Within DFT-r2SCAN, a freestanding sheet of BSe (space group R3m, #160) (2 layers) is found to have a calculated energy gap of 2.7 eV.
Within DFT-HSE06, a neutral F interstitial in Sc2IrBiO8 (space group Cmmm) (24-atom cell, from the pure elements) (remark: not the ground state; doubtful: it includes the strain energy of another functional's geometry) is found to have a formation energy E_f of 0.9 eV.
the Y4AlCl5 (010) surface (space group C2/m, #12) (3.7 Å film) was studied in HISS (remark: doubtful: it includes the strain energy of another functional's geometry), where its surface energy γ equals 0.5 J/m^2.
Within HSE12s, the (11-20) surface of Cd3Zn2S2Te3 (space group R3m) (8.5 Å film) is found to have a CBM depth below vacuum of 3.6 eV.
the CaAuZn2 (001) surface (space group Cmcm, #63) (10.2 Å film) was studied in DFT-r2SCAN, where its calculated energy gap equals 0.0 eV.
CsTl3K4S4 (space group Pm, #6) was studied in DFT-PBEsol, where its direction-averaged hole mass mh (harmonic mean) equals 1.565 m₀ and its optical transition energy (median) equals 4.139 eV.
RuRh8 (space group I4/mmm, #139) was studied in TM, where its mean density of states in a window of roughly ±0.4 eV centred on EF equals 1.188 states/eV per atom.
Within DFT-HSE06, NaMg2AlSe2S2 (space group Fmm2, #42) is found to have an atomic volume of 24 Å³/atom.
The B_Si defect in CdSiAs2 (space group P-4m2, #115) (1 in 8) was studied in r2SCAN+D4, where its mean density of states in a window of roughly ±0.4 eV centred on EF equals 0.233 states/eV per atom.
Within MACE-MPA-0 (machine-learned potential), ZrTi4Co (space group P4/mmm) is found to have an elastic stiffness c44 of 46.89 GPa, a VRH Poisson's ratio of 0.376, a longitudinal wave velocity of the polycrystalline aggregate of 5.576 km s⁻¹, a transverse wave speed cT in a polycrystalline solid of 2.489 km s⁻¹ and a Debye temperature ΘD from the average sound velocity of 326.4 K.
Within rSCAN, NaCl-type InP is found to have a mean density of states in a window of roughly ±0.4 eV centred on EF of 0.453 states/eV per atom.
Within vdW-DF3-opt1, the neutral V_As defect (site 4 of 5) in Ga3Al3NAs5 (space group Pm, #6) (24-atom cell, from the pure elements) (remark: doubtful: it includes the strain energy of another functional's geometry) is found to have a formation energy E_f of 2.5 eV.
The P_S defect (site 3 of 3) in Y3MnAlS7 (space group P63, #173) (1 in 14) was studied in PBEsol+DMFT (remark: not the ground state), where its long-time d-shell moment in the paramagnet (maximum over sites) equals 4.494 μB and its maximum short-time (τ = 0) d-shell moment equals 4.554 μB.
Within PBEsol+DMFT, FeRuGa (space group Pm, #6) is found to have a long-time d-shell moment in the paramagnet (maximum over sites) of 2.416 μB and a maximum short-time (τ = 0) d-shell moment of 2.682 μB.
Within DFT-r2SCAN, the Te_Sb defect (site 2 of 2) in La4Sb3Bi (space group I4/mmm, #139) (1 in 12) is found to have a lattice constant a of 6.584 Å, a c lattice constant of 13.17 Å, a mean dopant-site bond length (CN = 6) of 3.341 Å and an atomic volume change ΔΩ/Ω0 of -0.164 %.
Within r2SCAN+D3(BJ), Li2PtBr6 (space group P-31m, #162) is found to have an atomic volume of 26 Å³/atom.
In2GaAlS6 (space group C2/c, #15) was studied in r2SCAN+rVV10, where its ΔHf equals -0.9 eV/atom.
Within rVV10, the Nb_Mo defect (site 2 of 4) in Mo4SSeTe6 (space group P1, #1) (1 in 16) (remark: doubtful: it relaxed to a cell whose proportions differ from the given one's by over 8%) is found to have an energy of substitution of -1.1 eV.
The Bi_Te defect in a sheet of Te2SeO7 (1 in 8) was studied in DFT-r2SCAN, where its ionization potential (IP) equals 8.4 eV.
Ba2Sr2PBr5 (space group Immm, #71) was studied in DFT-r2SCAN, where its ΔHf equals -2.3 eV/atom.
the Rb3AuI2 (100) surface (space group I4/mmm, #139) (7.6 Å film) was studied in r2SCAN+D4, where its calculated Eg (direct) equals 3.036 eV.
The Ti_Zr defect in Zr2PdSb3 (space group P-4m2, #115) (12.5% Ti) was studied in r2SCAN+SOC, where its mean density of states in a window of roughly ±0.4 eV centred on EF equals 0.500 states/eV per atom.
Cr substituting for Ga in zinc-blende GaN (space group F-43m) (1 in 27) was studied in DFT-HSE06, where its total spin magnetic moment of the cell equals 3 μB and its max. atomic spin moment ms equals 2.778 μB.
Within BEEF-vdW, the (100) surface of BaPdSn3 (space group I4mm) (9.8 Å film) is found to have a work function Φ of 3.9 eV.
the V2MoRu3 (101) surface (space group P4/mmm, #123) (11.1 Å film) was studied in DFT-PBEsol, where its surface energy γ equals 2.8 J/m^2.
Within DFT-PBEsol, a (11-20) slab of Zr3O (about 11 Å thick, with Ti for the outermost Zr) is found to have a mean distance to the closest neighbouring atom of 2.182 Å, a thickness t measured between outermost atomic centres of 9.412 Å and a shortest interatomic distance between a substituted site and the remainder of the film of 2.022 Å.
B-V2O5 (space group C2/c, #15) was studied in PBE0, where its calculated maximum gap around the Fermi energy equals 3.539 eV and its calculated HOMO-LUMO gap equals 3.539 eV. Experimentally, V2O5 (Pmmn) has a band gap of 2.3 eV.
Within DFT-PBEsol, the S_Se defect in a sheet of TeSe2 (1 in 24) is found to have an ionization potential (IP) of 5.6 eV.
Within DFT (LDA), a sheet of BiInSb2Se6 (space group Cm) (2 layers) (remark: doubtful) is found to have a direction-averaged hole mass mh (harmonic mean) of 0.814 m₀.
The neutral V_In defect (site 1 of 3) in Ca2AgIn8 (space group P4/mmm, #123) (33-atom cell, from the pure elements) was studied in SevenNet-0 (machine-learned potential), where its formation energy E_f equals 0.6 eV.
The Ca_Y defect (site 1 of 4) in Y4Al4O11 (space group Pm, #6) (1 in 8) was studied in DFT-r2SCAN, where its max. atomic spin moment ms equals 0.020 μB.
Ir4MgZnAl2 (space group I4/mmm, #139) was studied in DFT (LDA), where its ΔHf equals -0.7 eV/atom.